First-principles data

Crystal & Symmetry & Case & Functional & Remark & Result \\
\hline
monoclinic Te$_{2}$S & C2, no. 5 & - & r2SCAN+rVV10 & - & formation energy 0.0 eV/atom \\
tetragonal Eu$_{4}$CdS$_{5}$ & I4/m, no. 87 & - & GGA-PBE & - & theoretical density 5.83 g/cm³; decomposition energy (negative if stable) 65 meV/atom; energy of cohesion 4.19 eV/atom; density of states at the Fermi level 0.98 per eV per atom \\
CaMn2TeCl4 & P-3m1 & - & PBE+U & - & maximum local magnetic moment 4.49 μ_B; μ$_{0M}$ 0.00 T; E(lowest non-FM order) − E(FM) -18 meV per magnetic atom \\
monoclinic NiMoO(PO$_{4}$) & C2/c, no. 15 & - & r2SCAN+U & - & total magnetic moment per atom 0.0 μB/atom \\
monoclinic Li$_{2}$ZnSiO$_{4}$ & Pc, no. 7 & - & r2SCAN meta-GGA & - & clamped-ion permittivity ε$_{∞}$ computed with the r2SCAN functional 2.84 \\
hexagonal LiOs$_{2}$Ir$_{2}$ & P6$_{3}$/mmc, no. 194 & - & r2SCAN meta-GGA & - & B$_{0}$ 226 GPa \\
hexagonal Na$_{3}$As & P6$_{3}$cm, no. 185 & Na vacancy (V$_\text{Na}$) & a hydrogen-like model (on r2SCAN's band mass) & a hydrogen-like estimate & acceptor charge transition level referenced to the VBM 0.12 eV; ionization energy of the deepest defect level, measured from the nearer band edge 0.12 eV \\
orthorhombic YAsS & Pnma, no. 62 & - & r2SCAN meta-GGA & - & total magnetic moment per atom 0.0 μB/atom \\